Computed values

Si, point defect Mn_Si, charge 0, spin 3/2, about C3v symmetry, nucleus: Mn with 4 Si at 2.42 to 2.48 Å, part of the defect and with the most spin by DD-PBE0 on HSE06 geometries (remark: may be spin-contaminated) => net spin on the atom (in its Voronoi cell) 3.797 electrons